crystal  space group  case  functional  remark  result
tetragonal O4SiZr  I41/amd, no. 141  vacant Si site, charge -1, spin 1/2, about C1 symmetry, nucleus: Si with 4 O at 1.62 to 1.63 Å, 2.94 Å from the atom with the most spin  DD-PBE0 on HSE06 geometries  the state is in doubt  net spin on the atom (in its Voronoi cell) 0.000 electrons
monoclinic HfO2  P21/c  Al on Hf's site next to F on O's site, charge +1, spin 1/2, on the O site with 3 Hf at a mean 2.08 Å, about C1 symmetry, nucleus: Hf with 6 O at 2.02 to 2.23 Å and 1 F at 2.21 Å, 2.19 Å from the atom with the most spin  DD-PBE0 on HSE06 geometries  a lower, rearranged state exists  net spin on the atom (in its Voronoi cell) -0.005 electrons
β-Si3N4  P63/m  Ge on Si's site next to interstitial O, charge -1, spin 1/2, about C1 symmetry, nucleus: Si with 4 N at 1.71 to 1.74 Å, 2.84 Å from the atom with the most spin  PBEsol on HSE06 geometries  this charge is never the stable one  net spin on the atom (in its Voronoi cell) 0.002 electrons
diamond cubic Si  Fd-3m, no. 227  vanadium interstitial, charge +1, spin 2, about D2d symmetry, nucleus: Si with 4 Si at 2.35 to 2.36 Å, 6.1 Å from the atom with the most spin, mean of 8 alike  r2SCAN on HSE06 geometries  the ground state is unsure  net spin on the atom (in its Voronoi cell) 0.009 electrons
baddeleyite (O2Zr)  -  vacant O site, charge -1, spin 1/2, on the O site with 4 Zr at a mean 2.21 Å, about C1 symmetry, nucleus: Zr with 6 O at 2.07 to 2.26 Å, 3.43 Å from the atom with the most spin  DD-PBE0 on HSE06 geometries  -  net spin on the atom (in its Voronoi cell) 0.077 electrons
4H-CSi  -  F–vacancy complex (F_i–Va_Si), 4H polytype, charge 0, spin 3/2, on the hexagonal site of Si, about Cs symmetry, nucleus: F with 1 C at 1.44 Å, part of the defect, 2.45 Å from the atom with the most spin  PBEsol on HSE06 geometries  a state with opposed spins is lower; not HSE06's ground state  net spin on the atom (in its Voronoi cell) 0.143 electrons
Si2N2O  Cmc21  vacancy of Si, charge -3, spin 1/2, about C1 symmetry, nucleus: Si with 1 O at 1.63 Å and 3 N at 1.65 to 1.74 Å, 1.65 Å from the atom with the most spin  r2SCAN on HSE06 geometries  -  net spin on the atom (in its Voronoi cell) 0.003 electrons
anatase O2Ti  I41/amd, no. 141  Fe replacing Ti, charge 0, spin 2, about D2d symmetry, nucleus: Ti with 6 O at 1.89 to 2.01 Å, 3.78 Å from the atom with the most spin, mean of 4 alike  HSE06  -  net spin on the atom (in its Voronoi cell) 0.014 electrons; net s spin on the atom (in its PAW sphere) 0.001 electrons; net p spin on the atom (in its PAW sphere) 0.001 electrons; net d spin on the atom (in its PAW sphere) 0.015 electrons
bixbyite In2O3  Ia-3, no. 206  Co replacing In, charge 0, spin 2, on the In site with 6 O at a mean 2.18 Å, about S6 symmetry, nucleus: In with 6 O at 2.13 to 2.24 Å, 3.81 Å from the atom with the most spin, mean of 6 alike  DD-PBE0 on HSE06 geometries  -  net spin on the atom (in its Voronoi cell) 0.002 electrons
hexagonal GaN  -  Mn replacing Ga, charge +2, spin 1, about C3v symmetry, nucleus: Mn with 4 N at 1.81 Å, part of the defect and with the most spin  DD-PBE0 on HSE06 geometries  -  net spin on the atom (in its Voronoi cell) 2.102 electrons
α-quartz O2Si  P3221, no. 154  Ir interstitial, charge +1, spin 1, about C2 symmetry, nucleus: Si with 4 O at 1.60 to 1.63 Å, 3.4 Å from the atom with the most spin, mean of 2 alike  HSE06  -  net spin on the atom (in its Voronoi cell) 0.001 electrons; net p spin on the atom (in its PAW sphere) -0.001 electrons
zinc-blende SiGe  F-43m  interstitial Fe, an ordered alloy, charge 0, spin 1, about Td symmetry, nucleus: Si with 4 Ge at 2.39 to 2.40 Å, 4.61 Å from the atom with the most spin, mean of 12 alike  PBEsol on HSE06 geometries  -  net spin on the atom (in its Voronoi cell) 0.005 electrons
beta-Ga2O3  C2/m  F on O's site next to a vacancy of Ga, charge 0, spin 1, on the Ga site with 4 O at a mean 1.84 Å and the O site with 3 Ga at a mean 1.91 Å, about C1 symmetry, nucleus: F with 2 Ga at 1.95 to 1.97 Å, part of the defect, 6.33 Å from the atom with the most spin  HSE06  -  net spin on the atom (in its Voronoi cell) 0.001 electrons; net p spin on the atom (in its PAW sphere) 0.001 electrons